Calculations on KPo2Zn2 (C2/m) with r2SCAN meta-GGA yield a calculated E_gap of 0.70 eV.

With r2SCAN meta-GGA, we obtain for La2HfO4 (Pmm2) a mass per unit volume of 6.97 g/cm3, a decomposition energy ΔEd (compound minus competing phases) of 80 meV per atom, a cohesive energy (E_coh) of 7.06 eV per atom and a density of states at the Fermi energy of 0.08 per eV per atom.

Calculations on LiCd2AuS4 (Cmmm) with AFQMC on cohesion (against r2SCAN) yield an AFQMC correction to the cohesive energy of 0.04 eV per atom.

Calculations on GeO3Pt (R-3m) with r2SCAN meta-GGA yield a mass per unit volume of 8.69 g/cm3, a decomposition energy ΔEd (compound minus competing phases) of 380 meV per atom, a cohesive energy (E_coh) of 4.53 eV per atom and a density of states at the Fermi energy of 0.25 per eV per atom.